Computed values

Calculations on a Ga atom (neighbours O at 1.77, 1.85, 1.89 and 1.91 Å; nearest metal Ga at 2.98 Å; 2.09 Å from the defect) at an O vacancy (charge +2; the missing O was bonded to 1 In and 2 Ga; nearest metals Ga at 1.6 Å, Ga at 2.1 Å, In at 2.3 Å, In at 3.3 Å and Zn at 3.6 Å) in amorphous InGaZnO4 (cooled at 270 K/ps) with r2SCAN (remark: such values missed their lab check; a learned potential made the glass; includes a lasting rearrangement of the glass) yield a quadrupole coupling C_Q of ⁷¹Ga of -28.6 MHz and a field-gradient asymmetry η of 0.67.